Simulation summary

S substituting for Al at the Σ5 (310)[001] symmetric tilt grain boundary in RhAl with the CsCl structure, replacing Al at the most open boundary site, coverage of one solute atom per 0.84 nm²
functional: r2SCAN
remark: not checked against measurements
energy change on moving the solute from a substitutional site in bulk RhAl to the segregation site: -1.83 eV

polar orthorhombic (Pca21) ZrO2, (111) film at -3% biaxial strain
functional: r2SCAN
remark: not checked against measurements
unit-cell edge length a: 5.214 angstrom
b lattice parameter: 5.021 angstrom
c-axis lattice parameter: 5.051 angstrom

shorted FeCAP made of (001)-oriented Pca21 Hf0.5Zr0.5O2 and (111)-oriented, titanium-terminated TiN electrodes, 8 cation planes thick, ordered alloy, rock-salt TiN strained to fit the film, abrupt single-domain model, polarization counted from cubic fluorite, with 1 O added for each outermost cation at its top interface, polarized toward the top interface
functional: r2SCAN+rVV10
remark: not checked against measurements
out-of-plane strain at the film center relative to bulk with the same in-plane lattice parameters: 0.1 %
avg. out-of-plane polar cation–anion offset (bulk): 0.29 angstrom

silicon (Si), carbon-vacancy complex (V_{Si}–C_{Si}), charge -2, C1 but nearly Cs symmetry, local vibrational mode: the highest of 2
functional: r2SCAN
remark: the ground state's spin is unsure
harmonic frequency ω: 784 cm⁻¹
harmonic wavenumber for a supercell of 64 lattice sites with single-k-point sampling: 774 cm⁻¹
harmonic frequency with ¹³C substituted for ¹²C at the defect C atom: 759 cm⁻¹

gas-phase reaction WO(OiPr)4 → WO(OH)(OiPr)3 + propene
functional: PBE0-D3(BJ)
imaginary frequency of the transition state (absolute value): 960 cm⁻¹
length of the C-H bond being cleaved at the first-order saddle point: 1.209 angstrom
length of the O-C bond being cleaved at the first-order saddle point: 2.334 angstrom
transition-state O-H bond length (bond being formed): 1.565 angstrom

fluorine incorporated in place of oxygen in an amorphous oxide of In, Ga and Zn in the atomic ratio 1:3:6, oxygen site, original nearest neighbors: Ga 1.84 Å, Zn 1.99 Å, Zn 2.01 Å, Zn 2.07 Å
functional: HSE06 (relaxed in HSE06)
remark: a learned potential made the glass; not checked against measurements; one site in one model
reaction energy ΔE for V_O (charge 0) + ½F2 → filled site (charge +1) with EF at the conduction band minimum (negative if favourable): -4.44 eV
reaction energy ΔE for V_O (charge +2) + ½F2 → filled site (charge +1) with EF at the conduction band minimum (negative if favourable): -4.67 eV

gas-phase reaction [Ti(NHMe)4]2 → 2 Ti(NHMe)4
functional: ωB97M-V//PBE0-D3(BJ)
remark: not checked against measurements
ΔH_diss at 298 K: 110.0 kJ mol⁻¹
G(products) − G(reactants) at 298 K and 1 bar: 29 kJ mol⁻¹
G(products) − G(reactants) at 500 K and 1 bar: -24 kJ mol⁻¹
G(products) − G(reactants) at 700 K and 1 bar: -74 kJ mol⁻¹

HF2⁻-induced splitting of the Si–N bond of the water-solvated silicon nitride cluster Si(OH)3-NHSiH3, plus 3 explicit H2O, etchant conc. 1 M, proceeding associatively
functional: DLPNO-CCSD(T)/CBS//B3LYP-D4 plus ωB97M-V/SMD solvation
remark: this method missed its lab check
ΔG of the reactant complex vs. separated reactants (25 °C): 12.6 kJ mol⁻¹
relative Gibbs energy of TS1 (Si-F bond forming and H transfer, 25 °C, separated reactants taken as zero): 55.0 kJ mol⁻¹
free-energy difference at 25 °C (first intermediate, an adduct, minus separated reactants): 31.4 kJ mol⁻¹
ΔG(TS2, 2 H transfers) vs. separated reactants at 25 °C: 64.3 kJ mol⁻¹
ΔG(IM2) relative to isolated reactants (adduct, T = 25 °C): -2.6 kJ mol⁻¹
Gibbs free energy change from the isolated reactants to transition state 3 (silicon–nitrogen bond scission) at 25 °C: 6.0 kJ mol⁻¹

Pca2_1 HfO2 (111) slab in vacuum (5 cation layers), polar axis ∥ c, H2O adsorbed on both sides (1 per side per 45 Å² cell), the positive side losing 1 H⁺ per cell to the negative side
functional: one-shot HSE06 on r2SCAN+rVV10 orbitals and geometries
remark: this method missed its lab check; sensitive to the arrangement of H; the k-mesh can miss a band edge
ionization energy from the bulk VBM at the positive polar surface: 7.78 eV
bulk-referenced ionization potential of the negatively polarized surface: 7.13 eV

reaction Ru(CH2CHCH2)(cod)* → Ru(CH2CHCH2)* + cod* on Ru(0001), cod: 1,5-cyclooctadiene
functional: harmonic transition-state theory on rev-vdW-DF2
remark: this method missed its lab check on barriers; only an estimate, as no saddle converged
log10 of the forward rate constant in s⁻¹ at 200 °C: -3.9
log10 of the forward rate constant in s⁻¹ at 300 °C: -0.5
log10 of the forward rate constant in s⁻¹ at 400 °C: 1.9
base-10 logarithm of the per-site reverse rate constant in s⁻¹ at 300 °C and unit coverages: -3.7

dissociation of an isolated C2F5I molecule into CF3CFI and F⁻ upon capture of a free electron, parent molecule: pentafluoroiodoethane
functional: CCSD(T)//ωB97X-D3(BJ)
remark: not checked against measurements
0 K thermochemical threshold energy: 1.51 eV

the gas-phase dissociation SiBr(NMe2) → Si(NMe2) + Br
functional: CCSD(T)//ωB97X-D3(BJ)
remark: not checked against measurements
bond dissociation energy D_0: 3.76 eV